First-principles data

| Compound | System | Theory | Remark | ETS − EIS, with the reactants adsorbed separately as the initial state [eV] |
|---|---|---|---|---|
| elementary step (CH3)3CNH2* + O* → CH3C(CH2)(CH3)NH2* + OH* on Ru(0001) | - | optB88-vdW//rev-vdW-DF2 | the same calculation in rev-vdW-DF2 missed its lab check | 1.57 |
| step MoO2Cl2* + B* → MoO2Cl* + BCl* on Mo(110) with a preadsorbed B coverage of 23.2 nm⁻² | surface cell area 1.12 nm² | r2SCAN+rVV10//rev-vdW-DF2 | the same calculation in rev-vdW-DF2 missed its lab check on clean surfaces' barriers; the barrier may be far too high, as the path may not begin at the reactant's lowest pose | 2.47 |